Calculated properties

formula; space group; system; method; remark; result
Hf4Ni4SiGe3; P-43m; -; MACE-MPA-0 (machine-learned potential); -; average volume per atom 16.6 Å^3/atom
(001)-oriented MnAs surface; Pnma; 11.9 Å thin film; PBEsol; -; "N(E) within ~0.2 eV of EF 0.664 states/eV per atom; spin polarization around the Fermi energy -29.38 %; maximum site-projected spin moment 2.689 Bohr magnetons"
(11-20)-oriented KAsF6 surface; R-3; 7.4 Å thin film; HSE06@PBE; -; ionization potential 11.44 eV
Pb2ZrTiO6; P4mm; point defect Bi_Pb, 1 out of 6; PBEsol; doubtful; "net magnetic moment of the simulation cell (spin only) 0.239 Bohr magnetons; maximum site-projected spin moment 0.052 Bohr magnetons"